Simulation summary

When Cl3 Mn1 Rb1 (phase not stated) is measured, the ordered moment is 3.9 μB (for Mn, 4.2 K, from (100)+(003)+(101) magnetic lines, neutron diffraction). At the LDA+U level, tetragonal Cl3 Mn1 Rb1 in P4/mbm (up-up-down spin configuration) shows a maximum atom-resolved spin moment of 4.566 Bohr magnetons and an energy relative to the solution from a ferromagnetic initial guess of -14.76 meV per Mn atom.
According to DFT (PBEsol), trigonal O6 Sb2 U1 in P-3m1 has a lowest zone-center optical phonon frequency (negative if imaginary) of -57.64 1/cm.
At the DFT (PBEsol) level, orthorhombic Cd1 K1 S4 Sn1 Tl1 in I222 (remark: without LO-TO splitting) shows a highest phonon wavenumber at q = 0 (without LO–TO splitting) of 342 1/cm.
According to PET-OMAD-S (machine-learned potential), tetragonal ordered Cd0.6Zn0.4Te in I-4m2 has a cell volume per atom of 31.7 Å³/atom.
At the r2SCAN+rVV10 level, V4Ni in Fmmm (at 12 GPa) shows a cell volume per atom of 11.9 Å³/atom.
According to HSE06 hybrid DFT, monoclinic K2 Se1 Sn1 Te1 in P2_1/m (+1.5% strain applied along the [010] axis) has a calculated Eg (direct) of 1.535 eV, a total energy per atom referenced to zero strain of 0.770 meV atom⁻¹ and a σ (uniaxial, tension positive) of 0.464 GPa.
At the GAM level, trigonal Al2 C2 Hf1 V3 in P3m1 shows a DOS near EF (about ±0.2 eV) of 0.513 states/eV per atom.
In the lab, unstrained Zn2SiO4 (willemite, R-3) shows a band gap of 5.4 eV. At the HSE06@PBE level, Zn2SiO4 phase II (-3% [001] uniaxial strain, lateral dimensions fixed) shows a calculated Eg (direct) of 4.905 eV.
At the DFT (PBEsol) level, rhombohedral Ge1 Mn5 in R32 (remark: not the ground state) shows a density of 8.838 g/cm^3, an average nearest-neighbor distance of 2.464 Å, a lattice parameter along the a axis of 4.287 Å, a lattice parameter c of 12.30 Å and a ⟨dNN⟩ (Mn site, 12-fold coordination) of 2.487 Å.
According to DFT (PBEsol), orthorhombic ordered Fr2PdSb0.25As0.75 in Imm2 has a heat of formation of -0.28 eV per atom.
At the rVV10 level, triclinic C10H8Cl2AgI2N2 in P-1 (remark: doubtful: a missing or small moment may come from starting with too little spin, or none) shows a DOS near EF (about ±0.4 eV) of 0.114 states/eV per atom.
At the SevenNet-0 (machine-learned potential) level, rhombohedral ordered Mg0.6Hg0.2Zn0.2S in R3m shows a cell volume per atom of 23.3 Å³/atom.